Calculated properties

With TASK, we obtain for a sodium atom occupying a silicon lattice site (site 2 of 3) in orthorhombic BaSi2 (site fraction 1/16) a net spin magnetization integrated over the cell of 1 Bohr magnetons and a maximum local spin moment of 0.132 Bohr magnetons.

With HSE06+D3(BJ), we obtain for an iodine atom occupying a tellurium lattice site (site 2 of 3) in Ti2Pt2Se5Te3 (No. 156) (site fraction 1/9) (remark: doubtful: the run may have ended in a false, metastable or unconverged electronic or spin state) a net spin magnetization integrated over the cell of 0.541 Bohr magnetons and a maximum local spin moment of 0.182 Bohr magnetons.

Calculations on Al substituting for Co (site 2 of 2) in Co2B2O5 (P-1) (1 in 8) with r²SCAN (remark: doubtful: the cell isn't fully relaxed) yield a net spin magnetization integrated over the cell of 20 Bohr magnetons and a maximum local spin moment of 2.628 Bohr magnetons.

With mTASK, we obtain for an arsenic atom occupying a selenium lattice site (site 2 of 3) in Cs2P2MnSe6 (No. 14) (x_As = 8.33%) a net spin magnetization integrated over the cell of 9 Bohr magnetons and a maximum local spin moment of 4.630 Bohr magnetons.

Calculations on a neutral vacant zinc site in CdZnIn4O8 (No. 160) (periodic cell with 56 atoms) with PBEsol+D3(BJ) yield a net spin magnetization integrated over the cell of 2 Bohr magnetons and a maximum local spin moment of 0.159 Bohr magnetons.

Calculations on a lithium atom occupying a zinc lattice site (site 2 of 4) in BeZn4Se3Te2 (No. 44) (site fraction 1/12) with DD-r²SCANH (remark: doubtful) yield a net spin magnetization integrated over the cell of 0.000 Bohr magnetons and a maximum local spin moment of 0.000 Bohr magnetons.

With LDA, we obtain for a phosphorus atom occupying a selenium lattice site in Cs2Cd2OSe2 (No. 12) (site fraction 1/8) a net spin magnetization integrated over the cell of 1 Bohr magnetons and a maximum local spin moment of 0.492 Bohr magnetons.

With PBEsol+SOC, we obtain for a titanium atom occupying a scandium lattice site in ScBiSe3 (No. 160) (x_Ti = 25%) a net spin magnetization integrated over the cell of 0.901 Bohr magnetons, a maximum local spin moment of 0.638 Bohr magnetons and a maximum on-site orbital magnetic moment (absolute value) of 0.034 Bohr magnetons.